DFT results

With PBEsol, we obtain for YRhAl4Ge2 (R-3m) an average volume per atom of 18.9 Å^3/atom.
Calculations on P substituting for O in Eu₂OI₂ (Ibam, orthorhombic) (1 in 6) with PBEsol yield a net spin magnetic moment per cell of 83 μB and a maximum spin magnetic moment on a single atom of 6.657 μB.
Calculations on the (11-20) surface of NbCu2 (P6/mmm) (10.6 Å film) with HSE06 yield a calculated electronic band gap of 0.00 eV.
With MACE-MPA-0 (machine-learned potential), we obtain for PtPd₃La₄Si₄ (C2, monoclinic) a formation energy of -1.00 eV per atom.
Calculations on a neutral H interstitial in 2H-SnS2 (P-3m1) (27-atom cell, S-rich) with r2SCAN+rVV10 (remark: doubtful: it includes the strain energy of another functional's geometry) yield a formation enthalpy of 0.95 eV.
With PET-MAD-S 1.6 (machine-learned potential), we obtain for Cr₂In₃ScO₁₂ (Amm2, orthorhombic) a transverse wave speed c_T in a polycrystalline solid of 3.118 km/s and a Debye temperature (elastic) of 454.8 K.
With HSE12s, we obtain for AlRhRuSi(110) surface (F-43m, cubic) (8.3 Å film) a density of states within about 0.2 eV of the Fermi energy of 0.326 states/eV per atom.
With OFR2, we obtain for a neutral Sc vacancy in LaY2ScIn4 (R-3m) (32-atom cell, from the pure elements) (remark: doubtful: it includes the strain energy of another functional's geometry) a formation enthalpy of 1.24 eV.
Calculations on CdPb₄S₅(001) surface (Immm, orthorhombic) (10.3 Å film) with HSE12s yield a CBM depth below vacuum of 4.21 eV.
With r²SCAN, we obtain for the neutral Pt vacancy in Ag₄Pd₅Pt (P4/mmm, tetragonal) (40-atom cell) a density of states within about 0.4 eV of the Fermi energy of 0.671 states/eV per atom.
Calculations on the neutral Ca vacancy in Al₄Zn₃PdCa₂ (P-4m2, tetragonal) (30-atom cell, from the pure elements) with PET-OMat-S (machine-learned potential) yield a formation enthalpy of 2.82 eV.
With PBEsol, we obtain for Al substituting for Zn (5-fold site) in Zn₃Pt₄ScSr₂ (C222, orthorhombic) (1 in 9) (remark: doubtful: it relaxed to a cell whose proportions differ from the given one's by over 8%) a density of states within about 0.4 eV of the Fermi energy of 0.431 states/eV per atom.
Calculations on a sheet of TaSn3S2Se6 (P2/m) (1 layer) with rVV10 yield a cleavage energy E_cl of 0.37 J m⁻².
Calculations on Sr2FeTaO6 (P21/c) with HSE06 (remark: not the ground state) yield a maximum spin magnetic moment on a single atom of 4.199 μB.
Calculations on S (P3221) with evGW0@r2SCAN yield a calculated widest band gap in the vicinity of the Fermi level of 3.668 eV and a calculated energy separation between the highest filled and lowest empty states of 3.668 eV. Measurements on S (orthorhombic, Fddd) find a band gap of 2.6 eV.
Calculations on Sn₂AuCo₃(10-10) surface (P-3m1, trigonal) (14.9 Å film) with r²SCAN yield a density of states within about 0.2 eV of the Fermi energy of 0.532 states/eV per atom, a spin polarization ratio near the Fermi energy of -36.50 % and a maximum spin magnetic moment on a single atom of 1.971 μB.